Computed values

## BaSr3Te4 in P4/mmm
HSE06 hybrid DFT results
calculated VBM–CBM gap: 2.39 eV

## CoNiCuAl3 in P3m1
DFT-LDA results
calculated VBM–CBM gap: 0.00 eV

## Zr2TiTe6 in P-3m1
r2SCAN+D3(BJ) results
calculated VBM–CBM gap: 0.00 eV

## Cs2SrMgBi2 in P-4m2
PBEsol+D3 results
calculated VBM–CBM gap: 0.70 eV

## AlAu3 in Pm-3m
HSE06 hybrid DFT results
calculated VBM–CBM gap: 0.00 eV

## AlB2N3 in P3m1
DD-RSH-CAM results
calculated VBM–CBM gap: 5.28 eV

## La8Se3S9 in Pm
HSE06 hybrid DFT results
calculated VBM–CBM gap: 1.55 eV

## Mg2HgZnTe4 in Pmm2, (100) plane strained biaxially by -0.8%
PBE0 results
calculated VBM–CBM gap: 2.46 eV

## HfTiSe2Te2 in P-3m1
HSE06+D3(BJ) results
calculated VBM–CBM gap: 0.00 eV

## Cs2KRbAu4Se4 in Imm2, uniaxially strained by +2% along [100], zero transverse strain
HSE06 hybrid DFT results
calculated VBM–CBM gap: 2.61 eV

## HfC2 in P6/mmm, fixed HfB2 cell
HSE06 hybrid DFT results
calculated VBM–CBM gap: 0.00 eV

## Nb2Mn3Sn in R-3m
r2SCAN+rVV10 results
calculated VBM–CBM gap: 0.00 eV

## MgZnIn in F-43m
r2SCAN meta-GGA results
calculated VBM–CBM gap: 0.00 eV

## Rb2SCl6 in Fm-3m, fixed Rb2SeCl6 cell
HSE06 hybrid DFT results
calculated VBM–CBM gap: 2.95 eV

## Be2Cd2S3Se in P3m1
GW (G0W0@r2SCAN) results
calculated VBM–CBM gap: 2.30 eV

## In2Ga4NP4As in P1, +0.5% biaxial strain in the (100) plane
HSE06 hybrid DFT results
calculated VBM–CBM gap: 1.01 eV